formula, symmetry, case, method, remark, result
"Ge(100)-(2×1), with one Cl on each dimer atom, after adsorbing 0.8 O per nm²", -, "reaction O(g) → O(surface), 1.28 nm² cell", r2SCAN+rVV10, "this method missed its lab check on metals; a rebuilt layer, which a real surface needn't reach", "avg. reaction energy, zero to current coverage -5.46 eV"
"thermal ALD of Mo on Mo(111) from MoOCl4, then CH3OH", -, "doses: 10 Pa for 2 s then 100 Pa for 10 s, with 5 s purges", a mean-field microkinetic model on optB88-vdW//rev-vdW-DF2 (worse than guessing on published processes), "this model missed its lab check; saturation is unsure, as dense layers rebuild the surface; etching, with solid C favoured; that may be false, as this functional puts deposition too far uphill", net number of Mo atoms deposited per unit area per cycle at 300 °C -1.4 atoms/nm²
amorphous In-Ga oxide (In:Ga = 2:1), -, "In atom (bonded to 7 O at 2.12 to 2.52 Å), defect-free, quenched sample 4", HSE06 on r2SCAN geometries, "such values missed their lab check, which had only other elements; a learned potential made the glass", quadrupole coupling constant C_Q of ¹¹⁵In 297 MHz
LaCl3(10-10), -, "ligand transfer Cl* + Al(CH3)3 → CH3* + AlCl(CH3)2, which hands CH3 to a top La atom (originally bonded to 8 Cl), 1.96 nm² cell", HSE06-D3(BJ)//r2SCAN+rVV10, r2SCAN+rVV10 missed its lab check on barriers; a lower path may exist, "activation energy from the adsorbed state 1.41 eV; E_TS − E_separated reactants 0.38 eV; barrier for the reverse step, starting from the adsorbed products 0.08 eV; max_(i<j) (E_j − E_i) along the reaction path, including desorption 2.08 eV"
Si–N bond cleavage in the silicon nitride cluster model Si(NHSiH3)(NH2)2-NH2 by HF with HCl in aqueous solution, -, "3 further explicit waters, etchant at 1 mol/L, its parts already together, an alternative to the lowest path found, associative path", ωB97M-V/SMD//B3LYP-D4, this method missed its lab check; ωB97M-V's Si-N barriers are far below those from measured etch rates, "ΔG‡(25 °C, largest rise from reactants or any earlier minimum) 30.3 kJ/mol"
a-SiO2 (4.1 OH/nm²), -, "band of the bend of OH bonded to Si (one mode per cell) at the reacting site before the step O-H* + (O)2MoCl3* → (O)3MoCl2* + HCl (earlier: MoCl5 binds at O-H and loses Cl as HCl, then the grafted group loses Cl as HCl to another O-H), 1.5 nm² cell", rev-vdW-DF2, "such values missed their lab check in r2SCAN+rVV10; one small patch, and a learned potential made the glass", harmonic frequency 1024 cm-1
proton dissociation step [Cr(C2HO4)(H2O)4]^2+ <=> [Cr(C2O4)(H2O)4]^+ + H^+ in water, -, "ligand, in any protonation state: oxalate", LC-ωPBE-D3(BJ)/SMD//B3LYP-D4 with no outer waters and a literature proton hydration energy, the same calculation in ωB97M-V/SMD missed its lab check; the method's mean absolute error on like measurements is 4.1 log units, acidity constant pK_a at 25 °C -8.6
Ta, "P42/mnm, No. 136", solute Ni atoms, r2SCAN meta-GGA, this method missed its lab check; this route is in doubt, "equilibrium E_a for interstitial diffusion, from the ground-state site 2.78 eV"
clean AlAs(110), -, "reaction GaCl(g) → GaCl* (adsorption of a growth species), 1.36 nm² cell", HSE06-D3(BJ)//r2SCAN+rVV10, "its k-points omit Γ, so the gap may be too wide", "theoretical E_g,slab before adsorption, surface states included 2.20 eV; E_HOMO of the slab before adsorption, referenced to the vacuum level -6.00 eV; E_LUMO of the slab before adsorption, referenced to the vacuum level -3.80 eV; theoretical slab band gap after adsorption 2.19 eV; energy of the highest occupied slab level after adsorption, vacuum-referenced -5.83 eV; LUMO level of the slab with the molecule adsorbed (vacuum level = 0) -3.64 eV"
c-BN, -, "Be atom occupying a B lattice site next to a C atom occupying a B lattice site, charge 0", r2SCAN meta-GGA, "such values missed their lab check, which had only other elements", "average initial-state B 1s core-level shift (CLS, binding-energy scale) from pristine bulk for 2 atoms in the shell 2.2 Å from the defect center, lower in value of the shell's 2 environments 0.01 eV; average initial-state B 1s core-level shift (CLS, binding-energy scale) from pristine bulk for 2 atoms in the shell 2.2 Å from the defect center, higher in value of the shell's 2 environments 0.08 eV; average initial-state B 1s core-level shift (CLS, binding-energy scale) from pristine bulk for 2 atoms in the shell 3.4 Å from the defect center, lower in value of the shell's 2 environments -0.30 eV; initial-state ΔE_B(B 1s) w.r.t. perfect crystal (one atom at r = 3.4 Å from defect center, higher-valued of 2 site types at this r) 0.31 eV; initial-state B 1s BE shift vs. pristine bulk (one atom, 3.8 Å from defect center) -0.32 eV"
gas-phase dissociative electron attachment e⁻ + Mg(OH)(dmap) → Mg(OH)⁻ + dmap, -, dmap: 1-dimethylamino-2-propoxo, B2GP-PLYP-D3(BJ)//ωB97X-D3(BJ), not checked against measurements, minimum energy thermochemically required for the reaction at 0 K 3.95 eV
amorphous ternary oxide containing gallium and zinc in a mole ratio of 1 to 1, -, "O atom (bonded to 3 Ga; 3.00 Å from the defect) at an O vacancy holding one H (charge -1; as H on metal; the missing O was bonded to 2 Ga and 1 Zn; nearest metals Ga at 1.8 Å, Ga at 1.8 Å, Zn at 2.4 Å, Zn at 3.0 Å and Zn at 3.3 Å)", r2SCAN meta-GGA, such values missed their lab check; a learned potential made the glass; metals trap two of the electrons, ¹⁷O quadrupolar coupling constant C_Q 5.50 MHz; asymmetry parameter of the nuclear quadrupole interaction 0.09
gaseous SiMe3(Me-amd), -, "name: (N,N'-dimethylacetamidinato)trimethylsilane", binary-encounter-Bethe (BEB) theory on G0W0 levels//ωB97X-D3(BJ), not checked against measurements, total electron-impact ionization cross section at 70 eV 29.4 Å²; total electron-impact ionization cross section at 100 eV 28.4 Å²; total electron-impact ionization cross section at 200 eV 22.2 Å²; total electron-impact ionization cross section at 500 eV 12.9 Å²; total electron-impact ionization cross section at 1000 eV 7.77 Å²
hydroxyl-terminated hexagonal La2O3(0001) with a surface OH density of 10.0 nm⁻², -, "O atom (in AlClHO; bonded to H and Al; accepting an H bond from O) of the adsorbed product of the step O-AlMeCl* + H2O → O-AlCl(OH)* + CH4 (earlier: AlMe2Cl monomer binds at O-H and loses Me as CH4), coverage 0.83 per nm²", HSE06 ΔSCF on r2SCAN+rVV10 geometries, "not checked against measurements; one of several forms of this termination; the surface is metastable, as it has a lower form; the product may have lower forms; a little less sure, as it converged slowly", E_B(O 1s) − E_B(O 1s of O bonded to 2 H in gas-phase H2O) -4.33 eV
antiparallel bilayer of Bi2SeTe2 in AbCaB CbAcB stacking, -, "sites lettered from the bottom, anions in capitals", DFT-LDA, not checked against measurements, VB edge position relative to E_vac on the upper side -5.233 eV; CB edge position vs. top vacuum level -4.757 eV
"initially bare NiSi(010), in the setting Pnma, whose b is the shortest axis, after adsorbing 14.2 N per nm²", -, "reaction N(g) → N(surface), 1.13 nm² cell", r2SCAN+rVV10, "not checked against measurements; a rebuilt layer, which a real surface needn't reach; the starting surface has a lower form", "avg. reaction energy, zero to current coverage -5.82 eV"
MgAl2O4 in non-crystalline form, -, "reaction Mg-O + HF → Mg-F + H-O of one molecule with one Mg-O bond, at one 1.96 Å bond picked for a low transition state, with the attacked Mg bonded to 5 O, and the leaving O to 2 Al and 1 Mg at angles of 109° and 133° to the bond", transition-state theory on r2SCAN+rVV10, "not checked against measurements; a learned potential made the glass; other bonds change too; may be several orders of magnitude too high; the search is unsure in glasses with a metal; includes the molecule's move from another atom, where it may react more easily; rough, as the saddle's unstable mode wasn't resolved; the attacked bond doesn't fully break; no tunnelling or back reaction", "log₁₀ of the elementary-step rate constant in s⁻¹ once the molecule has reached the bond, at 25 °C 9.1"
La2Si2O7 in non-crystalline form, -, "one Ar atom, at one cell's bottleneck, centred 1.72 Å from the nearest atom of the undisturbed glass, closest contact Ar to O 2.69 Å", r2SCAN on r2SCAN+rVV10 geometries, "not checked against measurements; a learned potential made the glass; bonds of the glass change; what the saddle joins is unconfirmed; the top is approximate, as no saddle converged", "activation energy for permeation, from the gas phase to the top of the easiest path through the glass 3.04 eV; percolation barrier for diffusion through the glass, measured from the deepest site 2.90 eV"
interstitial C at the asymmetric 35.4° grain boundary (1 -4 1)/(-11 -4 5) (Σ27) in fcc Ir, -, "site ranked 1 of 148 from the most stable by a learned potential, 1.06 solute atoms per nm²", r2SCAN meta-GGA, not checked against measurements, "ΔE_seg (reference: solute at its most stable site in bulk Ir, negative = favourable) -2.54 eV"
corundum-type Ga2O3, -, Au interstitial, r2SCAN with HSE06 band edges, "a lower state may be missing; spin-orbit coupling matters here, and is left out; a charge may not be stable; less sure for a partly filled d or f shell; the host's gap may be too narrow", (−1/+1) charge transition level above the VBM 4.29 eV; (−1/+1) charge transition level below the CBM 0.35 eV
"aqueous reaction Si(NH2)2(OH)-NHSiH3 + F⁻ (Si–N cleavage, SiN_x cluster model)", -, "4 further explicit waters, etchant at 1 mol/L, associative path", PBE0-D3(BJ)/SMD//B3LYP-D4, this method missed its lab check; ωB97M-V's Si-N barriers are far below those from measured etch rates, "ΔG‡(25 °C, largest rise from reactants or any earlier minimum) 55.4 kJ/mol; log10 of the reaction rate per bond in 1/s from the Eyring equation at 25 °C with 1 M etchant 3.1"
wurtzite AlN, -, "Li atom occupying an Al lattice site next to a Ti atom occupying an Al lattice site, charge +1, spin 1, about C1 symmetry, nucleus: N with 3 Al at 1.89 to 1.92 Å and 1 Li at 2.16 Å, with the most spin", PBEsol on HSE06 geometries, the ground state is unsure, ¹⁴N isotropic hyperfine coupling constant 6.52 MHz; dipolar hyperfine coupling T of ¹⁴N (A∥ = A_iso + 2T) 13.2 MHz; e²Qq/h (¹⁴N) 4.10 MHz; ∫(ρ↑ − ρ↓) dV over the atom's Voronoi cell 0.581 electrons
zircon (ZrSiO4), -, "Si vacancy defect, net spin 0 μB at charge -2 and 1 μB at charge -3, in a metastable form at charge -2", HSE06 hybrid DFT, one charge is never the lowest (negative U); a lower electronic state was found; one vibration describes it poorly; such values missed their lab check, "mean number of phonons emitted (Huang–Rhys factor) on relaxing in charge state -2 from the charge -3 geometry 49; energy of the effective phonon mode at charge -2, 1D configuration coordinate for the -2/-3 transition 44 meV; mean number of phonons emitted (Huang–Rhys factor) on relaxing in charge state -3 from the charge -2 geometry 130; energy of the effective phonon mode at charge -3, 1D configuration coordinate for the -2/-3 transition 35 meV"
zinc-blende BP, F-43m, interstitial Au, DD-RSH-CAM, a lower state may be missing; a charge may not be stable; this method missed its lab check on levels, "PL FWHM (300 K, hole capture, initial charge 0) 0.33 eV"
amorphous InGaZnO4 of low density (5.53 g/cm³), -, "Ga atom (neighbours O at 1.81, 1.82, 1.85 and 1.86 Å; nearest metal Ga at 3.08 Å; 3.98 Å from the defect) at an O vacancy holding one H (charge 0; as H on metal; the missing O was bonded to 1 Ga and 2 Zn; nearest metals Zn at 1.6 Å, Zn at 1.8 Å, Ga at 2.2 Å, Zn at 3.3 Å and Ga at 3.3 Å)", r2SCAN meta-GGA, a learned potential made the glass; this form is never the stable one in HSE06, site-projected s spin magnetisation (PAW sphere) 0.005 electrons; l = 1 projected spin population in the atom's PAW augmentation sphere 0.004 electrons; spin-up minus spin-down d occupation in the atom's PAW sphere 0.001 electrons
a free-standing (0001) film of 6 cation layers cut from wurtzite (P63mc) ZnO, -, "2×2 cell, with 3 × (NH2⁻ added on the positive face and H⁺ added on the negative face) per 36 Å² cell", r2SCAN+rVV10, "not checked against measurements; the relaxation didn't fully converge; unsure, as the film's gap is nearly or fully closed in r2SCAN+rVV10; includes the effect of the field from its faces' net charge; the bare film is only metastable", "ΔE per surface charge pair added by NH3 uptake, vs. the bare slab (negative if favorable) -1.278 eV"
orthorhombic-phase (100) Hf0.5Zr0.5O2 on top of a-SiO2, -, "O vacancy with added 2 H (charge 0; 0.3 Å into the amorphous SiO2 from the interface; nearest its centre are H at 1.4 Å, O at 1.5 Å and O at 1.8 Å) in a stack", PBEsol on HSE06 geometries, atoms' shifts narrowly missed their lab check; one small model of the interface; the alloy is an ordered stand-in; atoms move off their sites, "defect-induced initial-state Si 2p CLS of a single atom at 2.9 Å from the centre of the defect 0.06 eV; defect-induced initial-state Zr 3d CLS of a single atom at 3.0 Å from the centre of the defect -0.04 eV; initial-state contribution to the defect-induced O 1s binding-energy shift ΔE_B of an individual atom 3.3 Å from the defect center (algebraically lower of 2 distinct shifts at that distance) 0.04 eV; initial-state ΔBE(O 1s) due to the defect (single atom, higher ΔBE of 2 site types 3.3 Å from defect center) 2.12 eV; average initial-state O 1s BE shift due to the defect for 2 atoms 3.4 Å from its center 0.13 eV; defect-induced initial-state O 1s CLS of a single atom at 3.8 Å from the centre of the defect 0.00 eV"
monoclinic HfO2, "P21/c, No. 14", "W interstitial, net spin 1 μB at charge +1 and 0 μB at charge 0", HSE06 hybrid DFT, the spin is unsure; the host also self-traps holes; such energies were too low in their lab check, classical (Franck-Condon) emission energy for radiative hole capture at charge 0 3.56 eV; vertical photoionization energy for hole emission from charge state +1 5.27 eV
amorphous phase of In-Ga-Zn-O with 1:4:1 cation stoichiometry, -, "Ga atom (bonded to 4 O; to 5 O without the defect; 2.18 Å from the defect) at an O vacancy with one H 2.5 Å away (charge +1; as H on metal; the missing O was bonded to 3 Ga; the metals nearest to the vacant site are Ga at 1.8 Å, Ga at 2.2 Å, Ga at 2.3 Å, Zn at 2.8 Å and Ga at 3.1 Å)", LAK on r2SCAN geometries, such values missed their lab check; a learned potential made the glass, nuclear quadrupole coupling constant C_Q of ⁷¹Ga 17.9 MHz
zinc blende Zn0.67Mg0.33O with Li on 4.17% of the cation sites and compensating vacancies on 2.08% of the O sites, -, "stress-free, one quasi-random Zn30Mg16Li2O47 cell", HSE06 on r2SCAN+rVV10 geometries, not checked against measurements, "highest occupied level relative to that of the wurtzite phase, aligned at the anions 0.06 eV; CBM relative to wurtzite CBM (aligned at the anions) -0.16 eV"
amorphous ternary oxide containing indium and gallium in a mole ratio of 1 to 1, -, "Ga atom (bonded to 5 O; to 4 O without the defect; 3.33 Å from the defect) at an O vacancy (charge +2; the missing O was bonded to 2 In and 1 Ga; nearest metals In at 2.3 Å, In at 2.4 Å, Ga at 3.3 Å, In at 3.4 Å and In at 3.6 Å)", LAK on r2SCAN geometries, such values missed their lab check; a learned potential made the glass, nuclear quadrupole coupling constant C_Q of ⁷¹Ga 28.8 MHz
Ta4N3, "I4/mmm, No. 139", "Sn atom occupying a Ta lattice site, vacancy-ordered rock-salt structure, the lowest of the inequivalent sites", r2SCAN meta-GGA, not checked against measurements; the ideal crystal is unstable in this method, "defect formation energy of dissolved Sn, chemical potentials fixed by bulk Sn and bulk Ta 4.42 eV"